DFT results

formula  symmetry  functional  Debye temperature from elastic constants [K]
Ca$_{2}$Pd$_{6}$Sb  C2/m  GGA-PBEsol  256.1
ScAu8Ag2  C2/m  GGA-PBEsol  209.4
MgNiSc  Cmcm  GGA-PBEsol  337.1
wurtz-stannite Ag$_{2}$S$_{4}$SiZn  -  PET-OMat-S+D3(BJ) (machine-learned potential)  262.8
AlNi$_{2}$  Pnma  r²SCAN  481.9
CsRhSe$_{2}$  P-3m1  vdW-DF2  221.0
MgAgZn2  I-4m2  GGA-PBEsol  226.1
AuNi$_{3}$Sn$_{3}$  Cm  GGA-PBEsol  259.7
Cs3RbPd2H4  Amm2  r²SCAN  125.4
Al$_{3}$Au$_{4}$GaZr$_{4}$  P-43m  r²SCAN  314.4
AlCo$_{3}$Si$_{5}$  C2/c  GGA-PBEsol  507.8
MgPd$_{2}$Zn  Immm  r²SCAN  336.9